Relaxed structures from a DFT study of Ca on Ga's site next to interstitial Ga in GaN (P63mc)

They can include metastable forms and reference structures, such as a clean host or a free molecule. Learned potentials proposed many of the starting structures, and made any amorphous part.

A periodic cell (CaGa78N78), relaxed in r2SCAN:
157
Lattice="11.1433 -2.7573 5.1844 -1.5919 -8.2718 10.3687 6.3676 -5.5145 -10.3687" pbc="T T T"
N 7.902 -6.604 -8.677
Ga 6.367 -7.373 -7.815
N 6.331 -7.376 -5.832
N 9.454 -7.315 -5.821
N 12.718 -7.329 -5.817
N 4.798 -4.609 -5.824
Ga 6.336 -9.224 -5.195
Ga 4.751 -6.438 -5.17
Ga 11.131 -6.49 -5.126
N 7.963 -4.631 -4.974
Ga 7.776 -6.627 -4.861
N 6.355 -9.196 -3.249
N 9.57 -9.186 -3.249
N 12.733 -9.184 -3.23
N 15.92 -9.207 -3.241
N 4.78 -6.44 -3.212
N 11.137 -6.429 -3.196
N 3.179 -3.697 -3.235
N 6.289 -3.636 -3.124
N 7.931 -6.551 -3.002
Ga 7.941 -4.594 -2.659
Ga 4.776 -10.112 -2.592
Ga 7.961 -10.084 -2.63
Ga 11.15 -10.112 -2.591
Ga 14.326 -10.106 -2.597
Ga 12.754 -7.35 -2.584
Ga 15.938 -7.372 -2.598
Ga 6.301 -7.409 -2.477
Ga 9.582 -7.388 -2.511
Ga 4.75 -4.605 -2.542
N 6.38 -12.877 -0.667
N 4.839 -10.102 -0.651
N 7.979 -10.061 -0.701
N 7.951 -4.6 -0.652
N 3.229 -1.857 -0.704
N 11.148 -10.108 -0.634
N 14.324 -10.107 -0.649
N 3.18 -7.36 -0.627
N 6.345 -7.368 -0.558
N 9.57 -7.358 -0.588
N 12.746 -7.353 -0.64
N 4.774 -4.615 -0.601
N 11.146 -4.618 -0.544
Ga 8.005 -11.905 -0.155
Ga 1.578 -1.001 -0.197
Ga 4.749 -11.943 -0.092
Ga 11.162 -11.937 0.018
Ga 14.329 -11.941 -0.008
Ga 3.236 -9.212 0.006
Ga 6.398 -9.208 0.03
Ga 9.556 -9.192 0.015
Ga 12.742 -9.187 -0.004
Ga 11.159 -6.455 0.039
Ga 4.757 -6.443 0.043
Ga 7.958 -6.424 0.001
Ga 14.34 -6.45 0.006
Ga 3.198 -3.672 -0.008
Ga 6.375 -3.683 -0.005
Ga 9.53 -3.684 -0.008
N 8.026 -11.862 1.747
N 9.528 -14.712 1.925
N 4.754 -11.952 1.871
N 14.35 -11.937 1.93
N 12.756 -9.182 1.934
N 3.184 -3.71 1.95
N 9.528 -3.686 1.938
N 11.175 -11.936 2.006
N 3.214 -9.207 1.968
N 6.38 -9.206 1.979
N 9.536 -9.176 1.951
N 11.144 -6.463 1.969
N 1.595 -6.445 1.963
N 4.771 -6.442 1.985
N 7.949 -6.429 1.958
N 6.357 -3.671 1.957
Ga 6.371 -12.929 2.089
Ga 9.539 -12.841 2.465
Ga 11.12 -4.612 2.532
Ga 3.135 -1.877 2.473
Ga 12.8 -12.894 2.593
Ga 4.799 -10.14 2.599
Ga 7.971 -10.124 2.587
Ga 14.319 -10.114 2.603
Ga 11.149 -10.042 2.593
Ga 3.181 -7.369 2.599
Ga 6.369 -7.36 2.596
Ga 12.737 -7.356 2.607
Ga 9.537 -7.345 2.602
Ga 1.58 -4.614 2.583
Ga 4.78 -4.602 2.591
Ga 7.946 -4.594 2.593
Ga 6.35 -1.833 2.587
Ga 7.409 -13.545 3.943
N 14.34 -15.69 4.522
N 9.188 -12.982 4.458
N 12.971 -13 4.475
N 11.138 -9.861 4.479
N 1.58 -4.598 4.542
N 4.763 -4.573 4.543
N 7.932 -4.58 4.547
N 11.1 -4.634 4.461
N 1.627 -10.129 4.584
N 4.799 -10.142 4.555
N 7.964 -10.083 4.565
N 3.186 -7.356 4.552
N 6.355 -7.346 4.551
N 9.512 -7.294 4.55
N 12.76 -7.315 4.553
Ca 11.113 -11.985 5.104
Ga 12.787 -14.737 5.182
Ga 3.208 -9.197 5.184
Ga 6.358 -9.172 5.202
Ga 12.739 -9.155 5.187
Ga 9.562 -9.111 5.191
Ga 1.595 -6.439 5.189
Ga 4.77 -6.422 5.176
Ga 7.933 -6.408 5.192
Ga 11.141 -6.436 5.168
Ga 3.164 -3.691 5.174
Ga 6.358 -3.664 5.189
Ga 9.557 -3.711 5.168
Ga 4.731 -11.942 5.292
Ga 7.986 -11.743 5.496
N 12.753 -14.72 7.143
N 3.2 -9.175 7.126
N 11.133 -6.456 7.131
N 1.602 -6.422 7.14
N 4.787 -6.422 7.125
N 7.95 -6.428 7.144
N 6.373 -9.188 7.159
N 9.556 -9.18 7.151
N 11.166 -11.959 7.347
N 8.038 -11.885 7.363
Ga 1.617 -10.124 7.725
Ga 0.002 -7.355 7.744
Ga 3.204 -7.347 7.748
Ga 12.761 -12.876 7.809
Ga 4.77 -10.088 7.817
Ga 11.146 -10.117 7.812
Ga 6.364 -7.344 7.784
Ga 9.545 -7.35 7.773
Ga 9.604 -12.87 7.897
Ga 7.978 -10.038 7.877
N 3.228 -7.353 9.695
N 9.535 -7.364 9.723
N 6.369 -7.346 9.739
N 4.783 -10.103 9.755
N 7.958 -10.088 9.796
N 11.141 -10.093 9.772
Ga 3.186 -9.188 10.335
Ga 11.163 -11.952 10.362
Ga 6.359 -9.182 10.391
Ga 9.552 -9.186 10.401
N 11.15 -11.956 12.322
N 6.352 -9.207 12.321
N 9.541 -9.193 12.343
Ga 7.943 -10.132 12.947
